{"compound": "a-SiO₂ (4.1 OH/nm²)", "system": "reaction O-H* + Ru(tmm)(CO)3 → O-Ru(CO)3(tmm·H)* (Ru(tmm)(CO)3 = tricarbonyl(trimethylenemethane)ruthenium) at a full inhibitor layer of tris(dimethylamino)(methyl)silane (bound by SiMe(NMe2)3 + H* → SiC5H15N2* + C2H7N; 1.4 per nm²), 1.45 nm² cell", "method": "ωB97M-V//r2SCAN+rVV10", "remark": "not checked against measurements; from a constrained structure, not a true saddle; one patch of a glass that a learned potential made; the slab has a lower form", "apparent activation energy relative to the separated reactants [eV]": 0.95, "activation barrier from the adsorbed state [eV]": 1.64, "transition-state destabilization by the inhibitor (positive if raised), inhibited minus uninhibited surface at their respective best sites [eV]": 0.81}
{"compound": "the reaction C2H4* → CH2CH* + H* on Al/Ni-terminated NiAl(110)", "method": "r2SCAN+rVV10//rev-vdW-DF2", "remark": "not checked against measurements", "ΔEr (each adsorbed species calculated separately) [eV]": 0.06}
{"compound": "180° wall between polar domains on the (112̄0) plane of wurtzite CdSe", "system": "the armchair inversion boundary, at -3% biaxial strain across the polar axis", "method": "GGA-PBEsol", "remark": "not checked against measurements", "domain wall energy density [mJ/m²]": 135.5, "domain-wall motion barrier per unit wall area [mJ/m²]": 127.5, "ΔP across the domain wall [μC/cm²]": 108.5}
{"compound": "a-InGaZnO (In:Ga:Zn = 3:1:1)", "system": "In atom (bonded to 5 O; 3.97 Å from the defect) at an O vacancy (charge +2; the missing O was bonded to 2 In and 2 Zn; nearest metals Zn at 2.2 Å, In at 2.4 Å, In at 2.5 Å, Zn at 2.7 Å and Ga at 3.4 Å)", "method": "LAK on r2SCAN geometries", "remark": "such values missed their lab check, which had only other elements; a learned potential made the glass; the sign means little, as η is near 1", "¹¹⁵In quadrupolar coupling constant C_Q [MHz]": -147}
{"compound": "gas-phase reaction Al(N(CH3)2)2(dmap) → AlH(N(CH3)2)(dmap) + CH3NCH2", "system": "dmap: 1-dimethylamino-2-propoxide", "method": "optB88-vdW//PBE0-D3(BJ)", "remark": "the same calculation in ωB97M-V missed its lab check on main-group barriers", "single-step activation enthalpy at 298 K [kJ/mol]": 191.3}
{"compound": "P21/c Hf₀.₅Zr₀.₅O₂ with N substituting on 6.25% of anion sites, charge-balanced by O vacancies at 3.12% site concentration", "system": "stress-free, one quasi-random Hf16Zr16O58N4 cell", "method": "DFT-LDA", "remark": "not checked against measurements", "calculated energy band gap (counting any defect levels) [eV]": 3.06}
{"compound": "Nb at the Σ7 (321)[-111] symmetric tilt grain boundary in bcc Mo", "system": "one solute atom per 0.93 nm²", "method": "GGA-PBEsol", "remark": "the same calculation in r2SCAN missed its lab check", "impurity segregation energy from substitutional solution in bulk molybdenum, energetically most favourable site (negative if bound) [eV]": -0.26}
{"compound": "breaking of the Ti-O bond in a cluster model of TiO₂, Ti(OH)₂F-OTi(OH)₃, by HF with H₃O⁺ participation in the aqueous phase", "system": "3 further explicit waters, etchant at 1 mol/L, its parts already together, a path on which the metal first binds the new group", "method": "ωB97M-V/C-PCM//B3LYP-D4", "remark": "this method missed its lab check; the metal has fewer neighbors than in many solids, so may react far more easily than its film; the metal may hold too few waters; ωB97M-V's barriers on metals are below measured ones; forms with a further bridge, which can be much lower, were left out", "ΔG‡ at 25 °C (maximum rise in G from the reactants or any prior minimum) [kJ/mol]": 68.8, "log10 of the reaction rate per bond in 1/s from the Eyring equation at 25 °C with the preassociated etchant complex at 1 M": 0.7}
{"compound": "dimerized Si(100) (2×1) with a monolayer of H, one on each dimer atom", "system": "C atom (in C9H24HfN3; bonded to 2 H, N and C; one of 3 alike) of the adsorbed product of the step Si-H* + Hf(NEtMe)4 → Si-Hf(NEtMe)3* + HNEtMe, coverage 0.85 per nm²", "method": "r2SCAN ΔSCF on r2SCAN+rVV10 geometries", "remark": "its lab check passed, but had no case like this; the product may have lower forms", "C 1s XPS binding energy referred to the vacuum level of the surface before adsorption and calibrated to a single measured peak [eV]": 290.80}
{"compound": "gas-phase reaction SbMe2(NHtBu) → SbMe2 + NHtBu", "method": "a collision-limit estimate on ωB97M-V//PBE0-D3(BJ)", "remark": "not checked against measurements", "log10 of an upper bound on the high-pressure rate constant in s⁻¹ at 200 °C": -7.9, "log10 of an upper bound on the high-pressure rate constant in s⁻¹ at 300 °C": -3.1, "log10 of an upper bound on the high-pressure rate constant in s⁻¹ at 400 °C": 0.2}
{"compound": "bare TiN(100)", "system": "MoO2Cl2 adsorbed on a full inhibitor layer of hexanethiol (bound by HexSH → C6H13S* + ½ H2; 5.6 per nm²), less one molecule per cell,, 1.78 nm² cell", "method": "optB88-vdW//r2SCAN+rVV10", "remark": "not checked against measurements", "molecular adsorption energy (negative if bound) [eV]": -2.97}
{"compound": "amorphous InGaZnO₄", "system": "O atom (bonded to 2 In and 1 Zn; to 2 In and 2 Zn without the defect; 2.70 Å from the defect) at interstitial H (charge +1; as a hydroxyl; nearest metals Zn at 2.5 Å, In at 2.6 Å, Ga at 3.0 Å, In at 3.0 Å and In at 3.2 Å)", "method": "r2SCAN meta-GGA", "remark": "such values missed their lab check; a learned potential made the glass; includes a lasting rearrangement of the glass", "C_Q (e²qQ/h) of ¹⁷O [MHz]": 4.12, "quadrupolar asymmetry": 0.60}
{"compound": "all-amorphous Al₂O₃-on-InGaZnO₄ stack", "system": "model's only O atom bonded to two Al and two Zn in the amorphous Al2O3 in a stack", "method": "PBEsol on HSE06 geometries", "remark": "atoms' shifts narrowly missed their lab check; one small model of the interface; the band offset between the layers probably has the wrong sign", "O 1s initial-state CLS with respect to the average line position in the a-InGaZnO₄ interior [eV]": 0.08}
{"compound": "WO₂F(ads) → WO₂(ads) + F(ads) on the W(110) surface", "method": "r2SCAN+rVV10//rev-vdW-DF2", "remark": "this method puts whole depositions too far uphill", "ΔEr (each adsorbed species calculated separately) [eV]": 0.18}
{"compound": "WSi₂", "space_group": "I4/mmm, #139", "system": "Ru_W", "method": "optB86b-vdW on r2SCAN geometries", "remark": "not checked against measurements; may not be converged with the cell's size", "solution energy of Ru relative to bulk Ru and bulk W [eV]": 0.42}
{"compound": "reaction Ti(N(CH3)2)2(CH3)Cl* + H* → Ti(N(CH3)2)2Cl* + CH4* on Al-terminated Al3Ti(110)", "method": "optB88-vdW//rev-vdW-DF2", "remark": "the same calculation in rev-vdW-DF2 missed its lab check", "activation energy relative to the separately adsorbed reactants [eV]": 0.77}
{"compound": "INT2 structure on the aqueous-phase pathway for Si–N scission of Si(NH₂)₃-NHCH₃ (a molecular model of SiCN) by the OH⁻ anion", "system": "3 further explicit waters, etchant at 1 mol/L, associative path; at this point: adduct", "method": "B3LYP-D4/C-PCM", "distance between the central Si and the leaving N [Å]": 2.071, "d(Si–O) of the new bond [Å]": 1.758, "bond angle between the newly attached and departing groups [°]": 178}
{"compound": "gas-phase reaction MoF5(NiPr2) → MoF5 + NiPr2", "method": "PBE0-D3(BJ)", "remark": "not checked against measurements", "BDE_298 [kJ/mol]": 182.9, "reaction entropy at 298 K and 1 bar [J/(mol K)]": 215}
{"compound": "the reaction CCHCH2CHCCHCH2CO* → CCHCH2CHCCCH2CO* + H* on Ir(111)", "method": "optB88-vdW//rev-vdW-DF2", "remark": "the same calculation in rev-vdW-DF2 missed its lab check", "activation energy from the adsorbed reactant [eV]": 0.69}
{"compound": "bare Ru(0001) versus AlN(0001), with NH2 on three in four of the top Al atoms and NH3 on the rest", "system": "initial uptake of bis(ethylcyclopentadienyl)ruthenium after the inhibitor acetylacetone (enol) (100 Pa; a layer with a one-molecule gap in each cell wherever it stays), precursor at 10 Pa", "method": "transition-state theory on optB88-vdW//r2SCAN+rVV10 (no better than guessing on published processes)", "remark": "r2SCAN+rVV10 missed its lab check on sticking probabilities; first steps on ideal surfaces, not a film's selectivity; this approach missed its lab check on selectivity; uptake on AlN may be too low; uptake on Ru(0001) may be too high", "orders of magnitude by which uptake on Ru(0001) is faster than on AlN at 150 °C": 32.3, "orders of magnitude by which uptake on Ru(0001) is faster than on AlN at 250 °C": 26.4, "orders of magnitude by which uptake on Ru(0001) is faster than on AlN at 350 °C": 22.1}
{"compound": "Mo(NH₂)(HI)/β-Mo₂N(001) (mixed Mo/N termination)", "method": "rev-vdW-DF2", "remark": "this method missed its lab check", "ΔEf [Mo(s), HI(g), NH₃(g), H₂(g) reference] [eV]": -0.45}
{"compound": "layer of P adatoms on the Al-terminated (100) surface of RuAl", "system": "1.07 nm² cell", "method": "RPBE//rev-vdW-DF2", "remark": "not checked against measurements; at best metastable in rev-vdW-DF2", "mean formation energy per adsorbate at 14.9 per nm², against PH₃(g) and H₂(g) [eV]": -0.03}
{"compound": "the gas-phase dissociative ionization e⁻ + InF → In⁺ + F + 2 e⁻", "method": "r2SCAN-D4//ωB97X-D3(BJ)", "remark": "not checked against measurements", "thermodynamic threshold energy at 0 K [eV]": 11.30}
{"compound": "GeH₄ adsorbed on Ru(0001)-(2×2)-O with 0.25 ML O in hcp hollows", "system": "coverage 0.99 per nm², reacted: split into GeH3 (on Ru) and H (on Ru), 1 Ge-H bond opened", "method": "r2SCAN+rVV10", "net Bader charge of the original adsorbate species [e]": -0.11, "ΔΦ_ads [eV]": -0.23}